First-principles data

[r²SCAN+rVV10] Si(100)-(2×1):Cl with one Cl per dimer atom, (tert-butyl)phosphine adsorbed, surface cell area 1.18 nm²: minimum interatomic distance between P of the adsorbed molecule and Cl of the substrate surface = 3.70 Å